Computed values

When Ir5CuAl4 (P4/mmm) is calculated with MACE-MPA-0 (machine-learned potential), the bulk modulus is 256 GPa. We ran DFT-LDA on Sc5Co4Ge (#123) (remark: doubtful) and found that its bulk modulus is 132 GPa. When TiRu4In (F-43m) is calculated with r²SCAN, the bulk modulus is 226 GPa. When Cs2LiRhF6 (#164) is calculated with GGA-PBEsol, the bulk modulus is 27 GPa. We ran SevenNet-0 (machine-learned potential) on Li3ErBi2 (#164) and found that its bulk modulus is 43 GPa. When Mg3Hg3Se5Te (P3m1) (on the lattice of Cd3Hg3Se5Te) is calculated with GGA-PBEsol, the bulk modulus is 40 GPa. When Zr8Fe3Pt (#21) is calculated with MACE-MPA-0 (machine-learned potential), the bulk modulus is 117 GPa. We ran PET-OMat-S (machine-learned potential) on CoIr6Al (#123) and found that its bulk modulus is 279 GPa.